Crystal, Symmetry, Method, Result, lab value
CdC12N2H10Br2, P-1, r2SCAN+rVV10, conduction-band effective mass 5.90 m_0, -
Sc4CSeS2, P2/m, r²SCAN, atomic volume 17.2 Å³ per atom, -
GaLa3MgSe7, "P63, no. 173", HSE, computed smallest direct gap 3.06 eV; computed band gap including spin-orbit coupling 2.66 eV; computed minimum direct band gap with spin-orbit coupling 2.96 eV, -
C28H40Cl4N2Nb, P1, r2SCAN+rVV10, electron density-of-states effective mass 6.6 m_0; effective density of states in the conduction band at 300 K 4.2e+20 per cm³; energy offset of the next same-spin conduction band 0.54 eV; energy separation to the opposite-spin conduction band minimum 0.37 eV; effective mass of holes 20 m_0; hole DOS mass mdh 6.5 m_0, -
Ag2GaMg, "P4/mmm, no. 123", r²SCAN, mean atoms-in-molecules (AIM) charge on Mg 1.59 e; mean atoms-in-molecules (AIM) charge on Ag -0.67 e; mean atoms-in-molecules (AIM) charge on Ga -0.25 e, -
Ge2SiTi3Zr3, "P-62m, no. 189", r²SCAN, mean Bader basin volume V_Bader of Zr 16.3 Å³; mean Bader basin volume V_Bader of Ti 12.6 Å³; mean Bader basin volume V_Bader of Ge 25.3 Å³; mean Bader basin volume V_Bader of Si 24.2 Å³, -
C34H22N2S6, "P-1, no. 2", r2SCAN+rVV10, computed smallest direct gap 0.70 eV, -
Fe2GaTi3, "P4/mmm, no. 123", r²SCAN, orbital-resolved DOS at EF for Ti 3d (eV⁻¹ per Ti atom) 0.47; orbital-resolved DOS at EF for Fe 3d (eV⁻¹ per Fe atom) 0.30; orbital-resolved DOS at EF for Ga 4s (eV⁻¹ per Ga atom) 0.020; orbital-resolved DOS at EF for Ga 4p (eV⁻¹ per Ga atom) 0.15, -
gersdorffite-P213 (AsNiS), -, r²SCAN, 3d orbital population per Ni atom (occupied states) 8.7; centroid of the occupied Ni 3d PDOS (EF = 0) -2.70 eV; 4s orbital population per As atom (occupied states) 1.8; centroid of the occupied As 4s PDOS (EF = 0) -11.28 eV; 4p orbital population per As atom (occupied states) 3.2; centroid of the occupied As 4p PDOS (EF = 0) -4.33 eV, -
As2CaRu, "P4/nmm, no. 129", r²SCAN, spectral reflectance R(λ) at 450 nm 42 %; spectral reflectance R(λ) at 550 nm 56 %; spectral reflectance R(λ) at 633 nm 55 %; spectral reflectance R(λ) at 650 nm 55 %, -
HfNa2Se3, "C2/m, no. 12", r²SCAN, principal component of the electric field gradient at the hafnium site -1.86 ×10²¹ V/m²; (Vxx − Vyy)/Vzz at the Hf site 0.27; Hf quadrupolar coupling constant CQ (absolute value) 152 MHz; frequency of the uppermost Hf NQR line 32.3 MHz, -
NPdVZr2, "P4/mmm, no. 123", r²SCAN, elastic tensor component C11 345 GPa; elastic tensor component C12 94.4 GPa; elastic tensor component C13 91.6 GPa; elastic tensor component C33 334 GPa; elastic tensor component C44 65.3 GPa; elastic tensor component C66 92.7 GPa, -
Rb2Rh(IO3)6, R-3, r²SCAN, formation enthalpy -0.61 eV atom⁻¹, -
anti-Ruddlesden–Popper As2Ba4O, "I4/mmm, no. 139", r2SCAN+rVV10, 5p orbital population per Ba atom (occupied states) 5.9; centre of gravity of the occupied Ba 5p states with respect to the top of the valence band -13.18 eV; 4s orbital population per As atom (occupied states) 1.8; centre of gravity of the occupied As 4s states with respect to the top of the valence band -8.83 eV; 4p orbital population per As atom (occupied states) 4.9; centre of gravity of the occupied As 4p states with respect to the top of the valence band -0.87 eV, -
Tl2TeBr2Cl4, I4/m, r2SCAN+rVV10 shifted to the HSE06 gap, refractive index n (λ → ∞) 2.29; optical dielectric constant 5.25; refractive index at 589 nm 2.45; Δn (long-wavelength limit) 0.130; birefringence Δn at 589 nm 0.213; V-number 9.5, -
BaCrCuF7, "C2, no. 5", r2SCAN+U, ΔE_hull 2 meV atom⁻¹; crystallographic density Dx 4.93 g/cc, -
K2PaSc2Se6, "C2/m, no. 12", r2SCAN+rVV10, formation enthalpy -1.81 eV atom⁻¹, -
La3PS6, "Cmc21, no. 36", r2SCAN+rVV10, elastic tensor component C11 91.8 GPa; elastic tensor component C12 37.2 GPa; elastic tensor component C13 28.5 GPa; elastic tensor component C22 81.5 GPa; elastic tensor component C23 26.6 GPa; elastic tensor component C33 74.6 GPa, -
F6MoRbTl2, "P21/c, no. 14", r2SCAN+U, electron density-of-states effective mass 0.45 m_0; effective density of states in the conduction band at 300 K 7.6e+18 per cm³; energy offset of the next same-spin conduction band 0.00 eV; energy separation to the opposite-spin conduction band minimum 0.09 eV; effective mass of holes 27 m_0; hole DOS mass mdh 15 m_0, -
GaHfPtRh, "I-4m2, no. 119", r²SCAN, modulus of rigidity 64.9 GPa; elastic modulus (E) 176 GPa; Poisson coefficient 0.36; crystallographic density Dx 14.4 g/cc; bulk modulus of elasticity 206 GPa; elastic anisotropy (universal index) 2.7, -
C22H17P, "P21, no. 4", r2SCAN+rVV10 shifted to the HSE06 gap, refractive index n (λ → ∞) 2.00; optical dielectric constant 4.00; refractive index at 589 nm 2.22; Δn (long-wavelength limit) 0.431; birefringence Δn at 589 nm 0.812; threshold energy for direct absorption of 1 per micrometer 2.61 eV, -
C15H10F5NO, Cc, r2SCAN+rVV10, N quadrupolar coupling constant CQ (absolute value) 3.50 MHz; frequency of the uppermost N NQR line 2.89 MHz, -
NbSeTe, "R3m, no. 160", r2SCAN+rVV10, wavelength at the reflectance minimum 700 nm; reflectivity at the dip 33 %, -
PtSn4Y2, "Amm2, no. 38", r²SCAN, computed band gap including spin-orbit coupling 0.00 eV, -
AlCaOP, "Pmc21, no. 26", r²SCAN, mean atoms-in-molecules (AIM) charge on Ca 1.51 e; mean atoms-in-molecules (AIM) charge on Al 2.38 e; mean atoms-in-molecules (AIM) charge on P -2.17 e; mean atoms-in-molecules (AIM) charge on O -1.72 e, -
AlB2-type B2Tb, -, r²SCAN, wavelength at the reflectance minimum 440 nm; reflectivity at the dip 26 %, -
Cu4AgZn2, Immm, r²SCAN, formation enthalpy 0.00 eV atom⁻¹, -
BeCdP4Sn2, "I-4, no. 82", r2SCAN shifted to the HSE06 gap, RI at 589 nm (polarization ⊥ c) 3.63; real part of the refractive index for E ∥ c at 589 nm 3.67, -
Ag2F6La, "C2/m, no. 12", r²SCAN, atomic volume 17.4 Å³ per atom, -
Zn2TeS, Cm, GW (G0W0@r2SCAN), computed smallest direct gap 2.39 eV; Z factor at the valence band edge 0.79; spectral weight of the quasiparticle peak at the CBM 0.81; computed band gap including spin-orbit coupling 2.29 eV; computed minimum direct band gap with spin-orbit coupling 2.29 eV, ZnS0.5Te0.5 (alloy): band gap = 2.36 eV
Fe2VW, "P4/mmm, no. 123", r²SCAN, magnetization 0.70 T; spin polarization ratio at the Fermi level 32 %, -
BaSnP2Se8, P-3, r2SCAN+rVV10, computed smallest direct gap 0.44 eV; computed band gap including spin-orbit coupling 0.28 eV, -